Calculations on HfCoCuSi₂ (space group I4̄m2, No. 119) (lattice fixed to that of HfRhCuSi₂) with DFT (PBEsol) yield an electronic density of states near the Fermi level (within about 0.2 eV) of 0.686 states/eV per atom.

Calculations on Mg3SnS4 (space group P4/mmm) (+1.8% shear strain between [100] and [001]) with r2SCAN+SOC yield an electronic density of states near the Fermi level (within about 0.2 eV) of 0.018 states/eV per atom, an E(ε) − E(0) of 0.759 meV/atom and a shearing stress (τ) of 0.688 GPa.

With DFT (PBEsol), we obtain for SrLaRu₂Ge₂ (space group P4mm, No. 99) an electronic density of states near the Fermi level (within about 0.2 eV) of 0.738 states/eV per atom, an arithmetic mean of the Voigt and Reuss shear moduli of 36.48 GPa, a polycrystalline Young's modulus (Hill) of 91.18 GPa, an elastic stiffness c11 of 159.8 GPa, an elastic stiffness c12 of 59.16 GPa and an elastic stiffness c13 of 33.86 GPa.

Calculations on Mg3Pt2AuGa3 (space group P-62m) with AM05 (remark: doubtful) yield an electronic density of states near the Fermi level (within about 0.2 eV) of 0.351 states/eV per atom.

Calculations on NbWSi (space group Fmmm, No. 69) with DFT-LDA yield an electronic density of states near the Fermi level (within about 0.2 eV) of 0.803 states/eV per atom.

Calculations on Y₄AsBiSb₂ (space group Cmmm, No. 65) with optB88-vdW yield an electronic density of states near the Fermi level (within about 0.2 eV) of 0.147 states/eV per atom.

Calculations on Zr₂CuAs₄ (space group P4̄m2, No. 115) (+1.5% (001) biaxial strain) with DFT (PBEsol) yield an electronic density of states near the Fermi level (within about 0.2 eV) of 0.238 states/eV per atom, an E(ε) − E(0) of 3.537 meV/atom and a mean biaxial stress (tension positive) of 2.290 GPa.

Calculations on WTiV₂C₄ (space group Pmm2, No. 25) with SCAN+rVV10 yield an electronic density of states near the Fermi level (within about 0.2 eV) of 0.534 states/eV per atom.

Calculations on LaAgCuAl₃ (space group P6̄m2, No. 187) (lattice fixed to that of LaAgCuZn₃) with HSE06 hybrid DFT yield an electronic density of states near the Fermi level (within about 0.2 eV) of 0.230 states/eV per atom.

Calculations on VCrNi8 (space group P4/m) with DFT-LDA (remark: doubtful: the average over energy may be far from the value at the Fermi level itself, and can even change the other way) yield an electronic density of states near the Fermi level (within about 0.2 eV) of 1.239 states/eV per atom.

Calculations on Mo₂ZnC (space group P6̄m2, No. 187) with HSE06 hybrid DFT yield an electronic density of states near the Fermi level (within about 0.2 eV) of 0.297 states/eV per atom and a Fermi-surface average of vF of 3.367 10⁵ m/s.

With PBEsol+SOC, we obtain for SrNi₂As₂ (space group I4/mmm, No. 139) an electronic density of states near the Fermi level (within about 0.2 eV) of 0.647 states/eV per atom.

Calculations on CuSn2 (space group R-3m) (on the lattice of AuSn2) with r2SCAN+rVV10 yield an electronic density of states near the Fermi level (within about 0.2 eV) of 0.451 states/eV per atom, an isotropically averaged Drude plasma energy of 8.238 eV, an in-plane Drude plasma frequency of 8.884 eV, an ωp ∥ c of 6.763 eV, a ρ × λ (directional average) of 9.113 10⁻¹⁶ Ω m² and a basal-plane ρλ of 7.918 10⁻¹⁶ Ω m².

Calculations on Si₄CGe₃ (space group P4̄m2, No. 115) with HSE06 hybrid DFT yield an electronic density of states near the Fermi level (within about 0.2 eV) of 0.015 states/eV per atom.

With r2SCAN meta-GGA, we obtain for Nb₄N₅ (space group I4/m, No. 87) (+1.5% [100] uniaxial strain, lateral dimensions fixed) an electronic density of states near the Fermi level (within about 0.2 eV) of 0.216 states/eV per atom, an E(ε) − E(0) of 4.150 meV/atom and a uniaxial stress (tension positive) of 7.585 GPa.

Calculations on CrSi2-type TaGe₂ with TM yield an electronic density of states near the Fermi level (within about 0.2 eV) of 0.371 states/eV per atom.

With MS-PBEl, we obtain for MoCu₄Al (space group Cmmm, No. 65) an electronic density of states near the Fermi level (within about 0.2 eV) of 0.501 states/eV per atom.

Calculations on CrNb (space group Pm3̄m, No. 221) (lattice fixed to that of TiNb) with r2SCAN meta-GGA yield an electronic density of states near the Fermi level (within about 0.2 eV) of 1.137 states/eV per atom, a Fermi-surface average of vF of 3.944 10⁵ m/s, a spin polarisation of the electronic states near the Fermi level of -78.96 % and a largest atomic spin magnetic moment of 1.968 μB.

With vdW-DF-cx, we obtain for AgTeF6 (space group Fm-3m) (+0.8% biaxial strain in the (111) plane) an electronic density of states near the Fermi level (within about 0.2 eV) of 0.165 states/eV per atom, an E(ε) − E(0) of 0.134 meV/atom and a mean biaxial stress (tension positive) of 0.147 GPa.

Calculations on La₂Co₂Al (space group Immm, No. 71) with DFT (PBEsol) yield an electronic density of states near the Fermi level (within about 0.2 eV) of 0.873 states/eV per atom, an arithmetic mean of the Voigt and Reuss shear moduli of 11.71 GPa, a polycrystalline Young's modulus (Hill) of 33.47 GPa, a VRH Poisson's ratio of 0.429, an aggregate compressional wave velocity VP of 3.622 km/s and a shear sound speed (polycrystalline) of 1.279 km/s.

Calculations on PdNiSn (space group P4/nmm) with BEEF-vdW yield an electronic density of states near the Fermi level (within about 0.2 eV) of 0.284 states/eV per atom.

With HSE06 hybrid DFT, we obtain for LaZnCu4 (space group F-43m) (on the lattice of LaAuCu4) an electronic density of states near the Fermi level (within about 0.2 eV) of 0.389 states/eV per atom.

Calculations on MoP (space group I4₁md, No. 109) with TPSS yield an electronic density of states near the Fermi level (within about 0.2 eV) of 0.594 states/eV per atom and a Fermi-surface average of vF of 4.063 10⁵ m/s.

Calculations on ordered Hf₁.₅Ti₀.₅AlC (space group P3m1, No. 156) with r2SCAN meta-GGA yield an electronic density of states near the Fermi level (within about 0.2 eV) of 0.295 states/eV per atom.

Calculations on ordered BaRhSi₁.₅Ge₁.₅ (space group C2, No. 5) (-2.25% uniaxial deformation along [001]) with PBEsol+SOC yield an electronic density of states near the Fermi level (within about 0.2 eV) of 0.420 states/eV per atom.

With DFT (PBEsol), we obtain for ZrRuCu2 (space group P4/mmm) an electronic density of states near the Fermi level (within about 0.2 eV) of 0.213 states/eV per atom, a Fermi-surface average of vF of 4.254 10⁵ m/s, an arithmetic mean of the Voigt and Reuss shear moduli of 76.97 GPa, a polycrystalline Young's modulus (Hill) of 202.2 GPa, an elastic stiffness c11 of 259.3 GPa and an elastic stiffness c12 of 163.9 GPa.

With WC, we obtain for Ti₂FeH₂ (space group I4/mmm, No. 139) an electronic density of states near the Fermi level (within about 0.2 eV) of 0.284 states/eV per atom.

Calculations on LaAg₂Al₂ (space group I4/mmm, No. 139) (-1.5% (110) biaxial strain) with r2SCAN meta-GGA yield an electronic density of states near the Fermi level (within about 0.2 eV) of 0.531 states/eV per atom, an E(ε) − E(0) of 3.352 meV/atom and a mean biaxial stress (tension positive) of -1.702 GPa.

With HSE06 hybrid DFT, we obtain for LaTiSiGe₂ (space group I4̄m2, No. 119) (lattice fixed to that of LaTiAlGe₂) an electronic density of states near the Fermi level (within about 0.2 eV) of 0.776 states/eV per atom.

Calculations on B19 TiPd (-1.2% (100) biaxial strain) with HSE06 hybrid DFT yield an electronic density of states near the Fermi level (within about 0.2 eV) of 0.798 states/eV per atom, a Fermi-surface average of vF of 4.091 10⁵ m/s, an E(ε) − E(0) of 3.489 meV/atom and a mean biaxial stress (tension positive) of -2.824 GPa.

With SCAN+rVV10, we obtain for LaOsSi₃ (space group I4mm, No. 107) an electronic density of states near the Fermi level (within about 0.2 eV) of 0.342 states/eV per atom.

Calculations on ZrNiAl-type YPdAl with WC (remark: doubtful: the average over energy may be far from the value at the Fermi level itself, and can even change the other way) yield an electronic density of states near the Fermi level (within about 0.2 eV) of 0.688 states/eV per atom.